DFT results

formula & symmetry & case & method & remark & result \\
\hline
orthorhombic inverse perovskite Ca$_3$SiO & Pnma, #62 & point defect $\mathrm{O_{Si}}$, under the most favorable growth conditions for the defect & r2SCAN with HSE06 band edges & further charges may be stable & E$_f$(q = +2, E$_F$ = E$_{VBM}$) 2.34 eV \\
brookite TiO2 & Pbca & V on Ti's site, in the growth that favours it most & r2SCAN with HSE06 band edges & - & E$_f$(q = 0, E$_F$ = E$_{VBM}$) 0.16 eV \\
ordered Ga$_{0.25}$Al$_{1.75}$O$_3$ & R$\bar{3}$, #148 & point defect $\mathrm{Mn_{Ga}}$, under the most favorable growth conditions for the defect & r2SCAN with HSE06 band edges & - & E$_f$(q = 0, E$_F$ = E$_{VBM}$) 0.49 eV \\
Rh2O3(II)-type Ga$_2$O$_3$ & - & point defect $\mathrm{S_{O}}$, defect on 8d at 0.15, 0.39, 0.4, under the growth conditions where it forms most easily & r2SCAN with HSE06 band edges & further charges may be stable & E$_f$(q = +3, E$_F$ = E$_{VBM}$) -1.88 eV; E$_f$(q = +1, E$_F$ = E$_{VBM}$) 0.95 eV \\
CdZn3O4 & Pmn21 & Al on Zn's site, site 2a at 0 0.82 0.5, in the growth that favours it most & r2SCAN with HSE06 band edges & further charges may be stable & E$_f$(q = 0, E$_F$ = E$_{VBM}$) -0.04 eV \\
zinc-blende InP & F-43m & interstitial Mn, in the growth that favours it most & r2SCAN+rVV10 with HSE06 band edges & further charges may be stable & E$_f$(q = +2, E$_F$ = E$_{VBM}$) -0.18 eV; E$_f$(q = +1, E$_F$ = E$_{VBM}$) 1.18 eV \\
zinc-blende GaSb & - & point defect $\mathrm{Mn_{Ga}}$, under the most favorable growth conditions for the defect & r2SCAN+rVV10 with HSE06 band edges & - & E$_f$(q = 0, E$_F$ = E$_{VBM}$) 0.96 eV; E$_f$(q = -1, E$_F$ = E$_{VBM}$) 1.07 eV \\
SrHfO3 & Pnma & Co on Hf's site, in the growth that favours it most & r2SCAN with HSE06 band edges & - & E$_f$(q = +3, E$_F$ = E$_{VBM}$) -0.73 eV; E$_f$(q = +2, E$_F$ = E$_{VBM}$) -0.73 eV; E$_f$(q = +1, E$_F$ = E$_{VBM}$) -0.01 eV; E$_f$(q = 0, E$_F$ = E$_{VBM}$) 1.23 eV; E$_f$(q = -1, E$_F$ = E$_{VBM}$) 3.11 eV; E$_f$(q = -2, E$_F$ = E$_{VBM}$) 6.16 eV \\
hexagonal BaAl$_2$O$_4$ & P6$_3$, #173 & point defect $\mathrm{Vac_{O}}$, Wyckoff 6c, x = 0.18, y = 0.68, z = 0.74, in the chemical potential limit that most favors the defect & r2SCAN with HSE06 band edges & further charges may be stable & E$_f$(q = +1, E$_F$ = E$_{VBM}$) -2.55 eV; E$_f$(q = 0, E$_F$ = E$_{VBM}$) 0.83 eV \\
ordered Mg$_{0.125}$Zn$_{0.875}$O & P3m1, #156 & point defect $\mathrm{Cl_{O}}$, growth environment in which the defect forms most readily, lattice site 1b (1/3, 2/3, 0.88) & r2SCAN with HSE06 band edges & further charges may be stable & E$_f$(q = 0, E$_F$ = E$_{VBM}$) 0.88 eV \\
BaGa$_2$Si$_2$O$_8$ & C2/c, #15 & point defect $\mathrm{Tb_{Ba}}$, under the most favorable growth conditions for the defect & r2SCAN with HSE06 band edges & - & E$_f$(q = +1, E$_F$ = E$_{VBM}$) -1.93 eV \\
Sr4AlNbO8 & P21/c & Ni on Nb's site, in the growth that favours it most & r2SCAN with HSE06 band edges & - & E$_f$(q = +1, E$_F$ = E$_{VBM}$) 0.32 eV; E$_f$(q = 0, E$_F$ = E$_{VBM}$) 1.29 eV; E$_f$(q = -1, E$_F$ = E$_{VBM}$) 2.32 eV; E$_f$(q = -2, E$_F$ = E$_{VBM}$) 4.94 eV; E$_f$(q = -3, E$_F$ = E$_{VBM}$) 7.81 eV \\
Ruddlesden–Popper Ba$_3$Zr$_2$O$_7$ & - & point defect $\mathrm{Ba_{i}}$, under the most favorable growth conditions for the defect & r2SCAN with HSE06 band edges & further charges may be stable & E$_f$(q = +2, E$_F$ = E$_{VBM}$) -4.04 eV \\
sillenite-type Bi$_{12}$GeO$_{20}$ & - & point defect $\mathrm{O_{i}}$, under the most favorable growth conditions for the defect & r2SCAN with HSE06 band edges & further charges may be stable & E$_f$(q = +2, E$_F$ = E$_{VBM}$) 0.14 eV \\
Sr(OH)2 & Pnma & interstitial Sr, in the growth that favours it most & r2SCAN with HSE06 band edges & further charges may be stable & E$_f$(q = +1, E$_F$ = E$_{VBM}$) 0.35 eV \\
BaNb2O4 & Pbcm & S on O's site, site 4d at 0.48 0.65 0.25, in the growth that favours it most & r2SCAN with HSE06 band edges & - & E$_f$(q = 0, E$_F$ = E$_{VBM}$) 0.58 eV \\
ordered Sn$_{0.875}$Ge$_{0.125}$O$_2$ & Immm, #71 & point defect $\mathrm{Sb_{Ge}}$, under the most favorable growth conditions for the defect & r2SCAN with HSE06 band edges & further charges may be stable; Its formation energy is below zero at every Fermi level, so either the crystal takes up this defect in bulk, or a competing phase that would limit it isn't listed & E$_f$(q = +1, E$_F$ = E$_{VBM}$) -3.12 eV; E$_f$(q = 0, E$_F$ = E$_{VBM}$) -0.30 eV \\
GeSi3O8 & P3221 & Al on Ge's site, in the growth that favours it most & r2SCAN with HSE06 band edges & further charges may be stable & E$_f$(q = 0, E$_F$ = E$_{VBM}$) 1.58 eV; E$_f$(q = -1, E$_F$ = E$_{VBM}$) 4.04 eV \\
La$_2$Pd$_2$O$_5$ & P4$_2$/m, #84 & point defect $\mathrm{Zr_{La}}$, under the most favorable growth conditions for the defect & r2SCAN with HSE06 band edges & further charges may be stable & E$_f$(q = +1, E$_F$ = E$_{VBM}$) 0.15 eV \\
melilite-type Sr$_2$MgGe$_2$O$_7$ & - & point defect $\mathrm{Ge_{Mg}}$, under the most favorable growth conditions for the defect & r2SCAN with HSE06 band edges & further charges may be stable & E$_f$(q = +2, E$_F$ = E$_{VBM}$) -6.50 eV; E$_f$(q = +1, E$_F$ = E$_{VBM}$) -2.14 eV; E$_f$(q = 0, E$_F$ = E$_{VBM}$) 1.42 eV \\
NbO(AsO4) & P4/n & Cl on O's site, site 2c at 0.25 0.25 0.73, in the growth that favours it most & r2SCAN with HSE06 band edges & further charges may be stable & E$_f$(q = +1, E$_F$ = E$_{VBM}$) -1.54 eV \\
SrMg$_2$Sb$_2$ & P$\bar{3}$m1, #164 & point defect $\mathrm{Mn_{Mg}}$, under the most favorable growth conditions for the defect & r2SCAN+rVV10 with HSE06 band edges & - & E$_f$(q = +2, E$_F$ = E$_{VBM}$) 0.79 eV; E$_f$(q = 0, E$_F$ = E$_{VBM}$) 0.12 eV \\
brannerite-type CdV2O6 & C2/m & Mo on V's site, in the growth that favours it most & r2SCAN with HSE06 band edges & further charges may be stable & E$_f$(q = +1, E$_F$ = E$_{VBM}$) -2.42 eV; E$_f$(q = 0, E$_F$ = E$_{VBM}$) 0.59 eV \\
rhombohedral double perovskite Ba$_2$BiSbO$_6$ & - & point defect $\mathrm{La_{Ba}}$, under the most favorable growth conditions for the defect & r2SCAN with HSE06 band edges & - & E$_f$(q = +1, E$_F$ = E$_{VBM}$) -0.64 eV; E$_f$(q = -1, E$_F$ = E$_{VBM}$) 4.47 eV \\